formula  symmetry  case  method  work function [eV]
orthorhombic CoNi5 (010)  Cmmm, #65  10.4 Å thick  DFT (PBEsol)  5.0
monoclinic Y3Au2Ge4 (010)  C2/m, #12  4.4 Å thick  DFT-LDA  4.2
cubic Cs2OsCl6 (110)  Fm-3m, #225  10.8 Å thick  AM05  4.9
tetragonal ZrSiTe  P4/nmm, #129  isolated sheet, thickness of 2 layers  HSE03  5.1